{"compound": "Si(100)-(2×1), with one H on each dimer atom", "system": "F atom (in F2S; bonded to S; one of 2 alike) of reacted SF4 (split into F2S (on Si) and 2 × F (on Si)), coverage 0.85 per nm²", "method": "PBEsol ΔSCF on r2SCAN+rVV10 geometries", "remark": "not checked against measurements; other products may be lower", "F 1s CLS w.r.t. site-averaged S-bound F in SF4(g) [eV]": -4.59}